Simulation summary

| Compound | Symmetry | System | Theory | Remark | Result |
|---|---|---|---|---|---|
| tetragonal B2Co2Pr | No. 139 | - | DFT-PBEsol | - | D(E) averaged from about 0.2 eV below to about 0.2 eV above EF 1.396 states/eV per atom; electron spin polarization in an energy window around EF 77.41 %; maximum site-projected spin moment 1.811 Bohr magnetons |
| monoclinic Pd3Pt4Sb | No. 12 | - | optB88-vdW | - | D(E) averaged from about 0.4 eV below to about 0.4 eV above EF 1.009 states/eV per atom |
| rhombohedral FeO6Rb2Se2 | No. 166 | neutral Se vacancy, 44-atom cell | r2SCAN+rVV10 | doubtful: the moment doesn't fit the electron count, so bands are partly filled on this k-mesh | calculated largest Eg near the Fermi energy 0.680 eV; calculated HOMO-LUMO gap 0.000 eV |
| cubic perovskite potassium iron(II) fluoride | - | Ba at the K position, 1 in 8 | WC | doubtful: it includes the strain energy of another functional's geometry | substitution energy E_sub -0.94 eV |